Calculated properties

According to HSE06, antiperovskite Ca3SnO has a calculated min. direct gap of 0.37 eV and a calculated E_g (with SOC) of 0.23 eV.
According to Meep, on r²SCAN+rVV10, InSb-IV (space group Cmcm) has a wire-grid ER (193 nm) of 8.9 dB and a transmittance of the wire-grid polarizer at 193 nm of 27 %.
At the B3LYP, of the electrons alone, at long wavelengths level, CuAu-ordered InGaP2 (space group P-4m2) shows a refractive index anisotropy (Δn) of 0.013 and an index of refraction of 3.095.
At the r²SCAN+rVV10 level, MgSb2Se4 (space group R-3m) shows an E_f of -0.60 eV/atom.
At the HSEsol level, indium diiodide (InI2) (space group Pnna) shows an optical permittivity ε_opt of 4.80, a lowest optical phonon frequency at Γ of 17 cm^-1 and a highest zone-centre vibrational frequency including the LO shift of 203 cm^-1.
According to r²SCAN+rVV10, AlSe (space group P63/mmc) has a largest principal value of the lattice thermal conductivity tensor at 300 K from r²SCAN with van der Waals interactions of 35.2 W/m·K.
At the r2SCAN level, the silver mercury fluoride AgHgF6 (space group P-1) shows a D_calc of 5.87 g cm⁻³ and an E_coh per atom of 2.28 eV/atom.
At the Meep, on r²SCAN level, the yttrium iron silicide YFe5Si3 (space group P4/mmm) shows a dense-line contrast of the mask of 96.8 % and a mask's best-focus shift between two pitches of 5.4 nm.
According to RPBE, BaPd4Ag8 (space group I4/mmm) has a hydrogen adsorption energy calculated with the RPBE functional of -0.27 eV.
According to the bands' velocities (r²SCAN, with PBEsol's spin-orbit correction), platinum sesquisulfide (Pt2S3) (space group R-3m) has a plasma frequency ω_p (r²SCAN, with any spin-orbit correction) of 2.54 eV.
At the r²SCAN+rVV10 level, the (10-10) surface of hafnium selenide Hf3Se2 (space group P63/mmc) shows a surface energy of 1.82 J m-2.
At the r2SCAN level, isoferroplatinum (FePt3) shows a D_calc of 18.17 g cm⁻³, an energy above the convex hull of competing phases of -32 meV/atom, an E_coh per atom of 5.73 eV/atom and a density of states at the Fermi energy of 0.73 per eV per atom. In the lab, FePt3 (Pm-3m) shows a density of 18.42 g/cm³ (isoferroplatinum, calculated from X-ray cell).
At the HSE06 level, the barium zinc phosphide Ba3Zn2P4 (space group C2/m) (temperature: 300) shows a lattice thermal conductivity (LTC) along the highest-LTC direction, HSE06-BTE, 300 K of 2.45 W/m·K, an orientation-averaged phonon thermal conductivity at 300 K excluding phonon-isotope scattering (BTE with the HSE06 hybrid functional) of 1.98 W/m·K, a Γ_4ph/Γ_total of heat-carrying modes (300 K, BTE, HSE06) of 8.0 %, a phonon mean free path at 50% cumulative lattice thermal conductivity at 300 K (BTE, HSE06) of 26.7 nm, a κ_ph(300 K) along a from HSE06 Boltzmann transport calculations of 1.76 W/m·K and a lattice thermal conductivity κ_b at 300 K from HSE06 BTE calculations of 2.45 W/m·K.
At the r2SCAN level, the barium strontium niobium oxide BaSrNb2O6 (space group P4/mmm) shows an E_f of -3.10 eV/atom.
At the r2SCAN level, the (110) surface of rock-salt tin arsenide (space group Fm-3m) shows a surface energy of 0.51 J m-2.
At the r²SCAN+rVV10 level, the actinium vanadium oxide AcVO4 (space group I41/amd) shows a modulus of rigidity (G) of 26 GPa and an E-modulus of 74 GPa.
At the r2SCAN level, the tin vanadium oxide SnVO4 (space group Cmmm) shows a D_calc of 5.92 g cm⁻³, an energy above the convex hull of competing phases of 43 meV/atom and an E_coh per atom of 5.43 eV/atom.
According to r2SCAN, the magnesium cadmium telluride MgCdTe2 (space group P-4m2) has a V/N of 34.5 Å^3/atom.
At the r²SCAN+U level, the zinc cobalt vanadium oxide Zn2CoV2O8 (space group Cmce) shows a V/N of 11.1 Å^3/atom.
According to r2SCAN, stannite-type Cu2FeGeSe4 has a bulk elastic modulus of 68 GPa.
According to r2SCAN, Zr6Co2N (space group C2/m) (remark: the magnetic order is undecided) has a net spin moment of 0.17 Bohr magnetons per atom.
According to r2SCAN, the (001) surface of C16 Zr2Ni (space group I4/mcm) (non-spin-polarized) has a surface energy of 1.97 J m-2.
According to r2SCAN, Sr3Ir intermetallic (space group Cmcm) has a calculated electronic band gap of 0.00 eV.
At the r²SCAN+U level, the lanthanum nickel titanium oxide La2NiTiO6 (space group P21/c) shows a D_calc of 6.55 g cm⁻³ and an energy above the convex hull of competing phases of -28 meV/atom.